crystal & symmetry & method & result \\
\hline
C3 Si2 Zr1 & Pmm2, No. 25 & GGA-PBEsol & G$_{Hill}$ 60.32 GPa; Hill Young's modulus E$_H$ 163.1 GPa; Poisson's ratio from the Hill-averaged bulk and shear moduli 0.352; isotropic aggregate V$_P$ 7.943 km s⁻¹; transverse wave speed c$_T$ in a polycrystalline solid 3.797 km s⁻¹; θ$_D$^el 553.2 K \\
Al1 Rb1 Si1 & P6$_3$/mmc, No. 194 & GGA-PBEsol & G$_{Hill}$ 23.04 GPa; Hill Young's modulus E$_H$ 56.26 GPa; C$_{11}$ 103.0 GPa; C$_{12}$ 32.05 GPa; C$_{13}$ 5.33 GPa \\
Ga1 In1 Se2 Te2 Zn1 & C2, No. 5 & PBE0 & G$_{Hill}$ 19.55 GPa; Hill Young's modulus E$_H$ 49.14 GPa; highest Gamma-point phonon wavenumber of the calculated cell 229.1 cm^-1; alloy formation enthalpy from the C2 parent compounds ZnIn$_2$Te$_2$Se$_2$ and ZnGa$_2$Te$_2$Se$_2$ 7.586 meV per atom; Poisson's ratio from the Hill-averaged bulk and shear moduli 0.256; isotropic aggregate V$_P$ 3.335 km s⁻¹ \\
Al2ScSn & P4/mmm & PET-OMat-S (machine-learned potential) & G$_{Hill}$ 29.92 GPa; Hill Young's modulus E$_H$ 78.82 GPa; C$_{11}$ 110.7 GPa; C$_{12}$ 56.39 GPa; C$_{13}$ 55.20 GPa; C$_{33}$ 94.80 GPa \\